| Compound | Space group | Case | Functional | Remark | Work function [eV] |
|---|---|---|---|---|---|
| CaSn2 | - | (10-10) thin film, slab thickness of about 12 Å | hybrid DFT (HSE06) | doubtful | 4.48 |
| SrRhBi | P21/m | (010) surface, 6.8 Å film | DFT-PBEsol | - | 3.43 |